We ran DFT-PBEsol on Zr-doped wurtzite AlN with Zr on 6.25% of cation sites and charge-compensating vacancies on 2.08% of cation sites ((0001) film, biaxial strain ε = -2%, one Al44Zr3N48 quasirandom cell, no domain walls) (remark: the same calculation in r2SCAN+rVV10 missed its lab check) and found that its d33,eff of a clamped film along the film normal is 6.74 pm/V.

We ran rev-vdW-DF2 on the reaction Mo(CH2CHCH2)Cp(CO)* → Mo(CH2CHCH2)(Cp)* + CO* on Mo(321) (remark: this method missed its lab check; the barrier may be too low, as DFT didn't follow the whole path) and found that its activation energy from the adsorbed reactant is 0.72 eV.

When a Ga atom (neighbours O at 1.86, 1.89, 1.94, 2.07 and 2.08 Å; nearest metal Ga at 3.05 Å; 2.65 Å from the defect) at interstitial H (charge +1; as a hydroxyl; nearest metals Ga at 2.4 Å, Ga at 2.7 Å, Zn at 2.7 Å, Ga at 2.8 Å and Ga at 3.2 Å) in amorphous InGaZnO4 is calculated with r²SCAN ΔSCF (remark: not checked against measurements; a learned potential made the glass; includes a lasting rearrangement of the glass; without the cell's charged background, about 0.2 eV higher per unit of positive charge), the gallium 2p core-level binding energy minus its mean value in the film without defects is 0.45 eV.

We ran r²SCAN+rVV10//PBE0-D3(BJ) on the gas-phase reaction W(CH3)6 → W(CH3)5 + CH3 and found that its reaction enthalpy ΔrH at T = 298 K is 141.8 kJ mol⁻¹.

We ran scalar-relativistic r²SCAN on an isolated pair of neutral F and Cr atoms (lowest electronic state found, relative to the separate atoms) (remark: not checked against measurements) and found that its V(r = 0.4 Å) is 916.7 eV, its V(r = 0.45 Å) is 653.5 eV, its V(r = 0.5 Å) is 463.6 eV, its V(r = 0.6 Å) is 241.8 eV, its V(r = 0.7 Å) is 134.1 eV and its V(r = 0.8 Å) is 79.05 eV.

When the gas-phase protolysis Ir(EtCp)(chd) + N2H4 → Ir(NH2NH)(chd) + EtCpH (EtCpH: 1-ethylcyclopentadiene, chd: 1,3-cyclohexadiene) is calculated with PBE0-D3(BJ)//ωB97X-D3(BJ) (remark: the same calculation in ωB97M-V missed its lab check on transition metals' reaction enthalpies), the enthalpy change of the reaction at 298 K is 157.5 kJ mol⁻¹.

When an In atom (bonded to 6 O; 3.57 Å from the defect) at interstitial H (charge -1; as H on metal; nearest metals Zn at 1.6 Å, In at 2.0 Å, In at 3.3 Å, Ga at 3.4 Å and In at 3.6 Å) in amorphous In-Ga-Zn-O (In:Ga:Zn = 2:2:1) is calculated with DFT-r2SCAN (remark: not checked against measurements; a learned potential made the glass; usually not the lowest form at this charge; includes a lasting rearrangement of the glass; without the cell's charged background, about 0.2 eV higher per unit of positive charge; with the core hole its sign may differ), the initial-state chemical shift of the In 1s binding energy from its mean in the defect-free film is 0.04 eV and the In 1s binding energy shift without final-state effects, relative to the same atom in the absence of the defect is -0.09 eV.

We ran RPBE at r²SCAN's lattice on the (Ca(Ga) + H(i)) complex in monoclinic Ga2O3 (charge 0, at a 6-fold site of Ga, C1 symmetry, local vibrational mode: the 2nd highest of 3, a bend or wag of H across its bond to O) and found that its harmonic frequency calculated in the 80-atom host supercell with one k-point is 1327 cm^-1.

When Mg,O-codoped wurtzite Al0.67Sc0.33N with 8.33% of the cation sites occupied by Mg and 8.33% of the anion sites by O (zero external stress, random alloy modelled by one Al28Sc16Mg4N44O4 SQS, no domain walls) is calculated with DFT-PBEsol (remark: not checked against measurements), the piezoelectric coefficient e33 is 3.11 C/m², the piezoelectric coefficient e31 is -0.86 C/m², the piezoelectric coefficient e15 is -0.23 C/m² and the effective piezoelectric stress coefficient e31,f of a clamped film is -3.43 C/m².

We ran PBEsol on HSE06 geometries on C(O) in ordered Hf0.5Zr0.5O2 (#7) (polar orthorhombic phase, Hf and Zr in alternate (001) planes, charge -1, spin 1/2, on the O site with 2 Hf and 2 Zr at a mean 2.19 Å, about C1 symmetry, nucleus: Zr with 6 O at 2.04 to 2.32 Å and 1 C at 2.19 Å, 2.19 Å from the atom with the most spin) (remark: this charge is never the stable one; the isotropic part is numerically unsure by about 3 MHz; the isotropic part lacks core polarization) and found that its ⁹¹Zr isotropic hyperfine coupling constant is -33.2 MHz.

We ran r²SCAN-D4//ωB97X-D3(BJ) on the TaBr2 + Cl⁺ + 2e⁻ channel in the electron ionization of gas-phase TaClBr2 (remark: not checked against measurements; a ground state's spin is unsure) and found that its thermodynamic energy threshold E_thr at 0 K is 17.85 eV.

When CH3NCCH2* → CH2CNCH2* + H* on the Si-terminated NiSi2(111) surface is calculated with harmonic transition-state theory on optB88-vdW//rev-vdW-DF2 (remark: the same calculation in rev-vdW-DF2 missed its lab check on barriers), the log₁₀ of the forward rate constant kf (s⁻¹) at 200 °C is 1.5, the log₁₀ of the forward rate constant kf (s⁻¹) at 300 °C is 3.4, the log₁₀ of the forward rate constant kf (s⁻¹) at 400 °C is 4.8, the log₁₀(k_−1/s⁻¹), reverse step, per site with θ = 1 for each reacting adsorbate, T = 300 °C is 8.9 and the log10 of the reactive uptake coefficient per gas-surface collision at T = 300 °C is 0.0.

We ran HSE06 at r²SCAN's lattice on P on Si's site next to interstitial H in 4H-SiC (P63mc) (4H polytype, charge 0, Cs symmetry, local vibrational mode: the 3rd highest of 5) and found that its vibrational frequency in the harmonic approximation is 1386 cm^-1.

When the reaction O-H* + MoO2Cl2 → O-MoO2Cl* + HCl at a full inhibitor layer of butyltrihydroxysilane (bound by Si(nBu)(OH)3 + H* → SiC4H11O2* + H2O; 2.8 per nm²) on amorphous SiO2 surface with an OH density of 4.1 nm⁻² (supercell area of 1.45 nm²) is calculated with ωB97M-V//r²SCAN+rVV10 (remark: not checked against measurements; one patch of a glass that a learned potential made; the separated products may be too high; the slab has a lower form), the reaction energy between isolated reactants and isolated products is 0.25 eV.

We ran ωB97M(2)//PBE0-D3(BJ) on gaseous MoBr3 and found that its energy of the broken-symmetry doublet relative to the quartet is 66.6 kJ mol⁻¹.

When adsorbed CH2C(CH2)C(CH2)CH2 on Al-terminated RuAl(100) is calculated with optB88-vdW//rev-vdW-DF2 (remark: the same calculation in rev-vdW-DF2 missed its lab check), the formation energy (reference species: CH4(g), H2(g)) is 4.17 eV.

When CH3CN* on Ir(111) is calculated with detailed balance with unit sticking on r²SCAN+rVV10//rev-vdW-DF2 (remark: the same calculation in rev-vdW-DF2 missed its lab check on binding energies), the log₁₀ of the desorption rate coefficient in s⁻¹ at 200 °C is 0.6, the log₁₀ of the desorption rate coefficient in s⁻¹ at 300 °C is 3.5 and the log₁₀ of the desorption rate coefficient in s⁻¹ at 400 °C is 5.5.

When the reaction Hf(OtBu)4 → C16H35HfO4* + H* (by C-H scission; Hf(OtBu)4 = tetrakis(tert-butoxo)hafnium) at a full inhibitor layer of acetic acid (bound by AcOH → C2H3O2* + ½ H2; 7.4 per nm²), less one molecule per cell, on W(110) (clean surface) (10 Pa gas pressure, 1.48 nm² cell) is calculated with transition-state theory on r²SCAN+rVV10 (remark: not checked against measurements; a higher saddle may lie on the way; with estimated vibrations), the Arrhenius Ea of the reaction from the adsorbed state at 250 °C is 2.83 eV, the log10(A / s⁻¹) for the reaction from the adsorbed state at 250 °C is 9.7, the log10[k(250 °C)/s⁻¹] for the adsorbed precursor state reacting is -17.5, the log kb (base 10, backward reaction, s⁻¹) at 250 °C is 12.5 and the log10 γ (γ = reaction probability per collision) at 250 °C is -33.3.

We ran optB88-vdW//rev-vdW-DF2 on adsorbed SiHCl2 on Si-terminated Mo5Si3(110) (remark: the same calculation in rev-vdW-DF2 missed its lab check) and found that its energy of formation from HCl(g), SiH4(g) and H2(g) is -3.21 eV.

We ran DFT-r2SCAN on O(i) in ZrAl (#63) and found that its defect relaxation volume (192-site supercell) is 2.7 Å^3 and its d_min(defect–Zr) is 2.18 Å.

We ran RPBE on rescaled r²SCAN geometries on a free-standing [001] NW (diameter 0.48 nm) of CuAl2 (#140) (wire stoichiometry Al4Cu2, 6 atoms in the 1D unit cell) and found that its broadened density of states at the Fermi level (EF in the band gap) is 0.262 states/(eV atom).

When Ti7O13 (P-1) is calculated with r²SCAN+rVV10//rev-vdW-DF2 (remark: has imaginary modes; open d shells are described poorly without a U; only collinear orders in a small cell were searched), the total magnetization per formula unit is 2 μB and the largest atomic magnetic moment is 0.34 μB.

We ran DFT-PBEsol on the Σ43 (335)[1-10] symmetric tilt grain boundary in diamond-cubic C (remark: from thin grains and few k-points, so it can be tenths of an eV off) and found that its highest occupied eigenvalue relative to the bulk VBM is -0.26 eV and its lowest unoccupied level relative to the bulk conduction band minimum is -0.30 eV.

When gas-phase ligand exchange between MoI4 and AlCl3 to form MoClI3 and AlCl2I is calculated with PBE0-D3(BJ)//ωB97X-D3(BJ) (remark: not checked against measurements), the enthalpy change of the reaction at 298 K is 19.0 kJ mol⁻¹.

When MoCl5 adsorbed on a full inhibitor layer of acetylacetone (enol) (bound by Hacac + OH* → C5H7O2* + H2O; 3.0 per nm²) on hydroxylated monoclinic ZrO2(-111) with 4.5 bridging OH nm⁻² (supercell area of 1.33 nm²) is calculated with transition-state theory on rev-vdW-DF2//r²SCAN+rVV10 (remark: not checked against measurements; the adsorbed precursor is ionized, so this holds only at about one per cell; with estimated vibrations), the lg(k_des/s⁻¹), molecular desorption, T = 250 °C is 13.0.

We ran B2GP-PLYP-D3(BJ)//ωB97X-D3(BJ) on the gas-phase ion-pair formation e⁻ + CHI → CH⁺ + I⁻ + e⁻ (remark: not checked against measurements; a ground state's spin is unsure) and found that its thermodynamic energy threshold E_thr at 0 K is 10.48 eV.

We ran ωB97M-V//ωB97X-D3(BJ) on the gas-phase reaction RuCp2 + Si(OH)3(Si(OH)3) → Ru(Si(OH)3)Cp + Si(OH)3(cyclo[CHCHCHCHCH]) (second reactant: a molecular model of an oxygen vacancy, which is an Si-Si bond; surface modeled: silica) (remark: not checked against measurements) and found that its singlet TS enthalpy at 298 K with respect to the isolated reactants (step 1 of 2) is 158.0 kJ mol⁻¹.

We ran scalar-relativistic LDA on the Co + Cs system (two neutral atoms in free space) (lowest electronic state found, relative to the separated-atom limit) (remark: not checked against measurements) and found that its V(r = 2.2 Å) is -1.555 eV and its V(r = 2.4 Å) is -1.680 eV.

We ran harmonic transition-state theory on RPBE//rev-vdW-DF2 on the reaction CH2NCCH* + O* → CHCNCH* + OH* on the Ru(10-11) surface and found that its lg(kf/s⁻¹) at 200 °C, site-normalised, unit coverages is -5.9, its lg(kf/s⁻¹) at 300 °C, site-normalised, unit coverages is -2.4, its lg(kf/s⁻¹) at 400 °C, site-normalised, unit coverages is 0.0 and its log₁₀(k_−1/s⁻¹), reverse step, per site with θ = 1 for each reacting adsorbate, T = 300 °C is 3.3.

When the reaction Ge-S + HF → Ge-F + H-S of one molecule with one Ge-S bond in amorphous GeS2 (at one 2.26 Å bond picked as typical, with the attacked Ge bonded to 4 S, and the leaving S to 2 Ge at an angle of 82° to the bond) is calculated with r²SCAN+rVV10 (remark: not checked against measurements; a learned potential made the glass), the reactant complex energy with respect to the isolated molecule and the empty glass is -0.01 eV.

When an O atom (neighbours In at 2.08 Å (which has 5 O), In at 2.09 Å (5 O), In at 2.11 Å (4 O); 2.45 Å from the defect) at interstitial H (charge -1; as H on metal; nearest metals In at 1.8 Å, In at 2.2 Å, Zn at 2.4 Å, In at 2.5 Å and In at 3.1 Å) in amorphous In-Ga-Zn-O (In:Ga:Zn = 4:2:3) is calculated with HSE06 on r²SCAN geometries (remark: such values missed their lab check; a learned potential made the glass; usually not the lowest form at this charge), the NQCC C_Q for ¹⁷O is 5.91 MHz and the asymmetry parameter η of the electric field gradient tensor is 0.22.

When O vacancy in the vicinity of the a-HfO2/a-La2O3 interface (0.5 Å into the amorphous La2O3 from interface 1, total charge +1, reaction: H in the O vacancy → the vacancy + H on a nearby anion) is calculated with HISS + transition-state theory with a kT/h prefactor (remark: one path at one site in one model; not checked against measurements), the log₁₀ of the forward reaction rate (s⁻¹) including zero-point energy at 125 °C is -28.9, the log₁₀ of the forward reaction rate (s⁻¹) including zero-point energy at 400 °C is -11.6, the zero-point-corrected log10 of the reverse reaction rate in s⁻¹ at 125 °C is 7.3 and the zero-point-corrected log10 of the reverse reaction rate in s⁻¹ at 400 °C is 9.8.